Within DFT-r2SCAN, K₃Ba₄Mn₁₂Ga₄As₁₆ (space group P3̄m1, #164) is found to have a heat of formation of -0.71 eV/atom.

Within DFT-r2SCAN, Sr₃DyMn₂O₈ (space group Amm2, #38) is found to have a heat of formation of -2.91 eV/atom.